Calculated properties

With transition-state theory on optB88-vdW//r²SCAN+rVV10 (no better than guessing on published processes), we obtain for the initial uptake of tetrakis(dimethylamido)hafnium after the inhibitor aniline (100 Pa; a full layer wherever it stays) on bare W(110) vs. monoclinic ZrO2(-111) hydroxylated to 4.5 nm⁻² bridging OH (P_prec = 10 Pa) (remark: r2SCAN+rVV10 missed its lab check on sticking probabilities; first steps on ideal surfaces, not a film's selectivity; this approach missed its lab check on selectivity; uptake on W(110) is rough) a log10 of the uptake rate ratio of W(110) to ZrO2 at 150 °C of -4.1.